First-principles data

Compound  System  Functional  Remark  Reaction energy of the ligand's uptake [eV]
GaF3(01-12) at its sixfold site  reaction Ga(NMe2)2* + F* + Ga(NMe2)3(g) → Ga(NMe2)3* + GaF(NMe2)2(g) at a top Ga atom (originally bonded to 6 F), 2.01 nm² cell  r2SCAN+rVV10  not checked against measurements; a state may be metastable  -0.52